Computed values

Task: estimate the r²SCAN result for UCo3B2 (P6/mmm).
Answer: ρλ along the worst axis 35.0 ×10⁻¹⁶ Ω m² and spin polarisation of the current -36 %

Q: What does r²SCAN give for RuO2F2 (P41212)?
A: The ρλ along the worst axis is 67.5 ×10⁻¹⁶ Ω m².

Task: estimate the r²SCAN result for Nb2CoSi2 (C2/m).
Answer: ρλ along the worst axis 48.4 ×10⁻¹⁶ Ω m²

Task: estimate the r²SCAN result for La2Y2Co (C2/m).
Answer: ρλ along the worst axis 40.1 ×10⁻¹⁶ Ω m² and spin polarisation of the current -1 %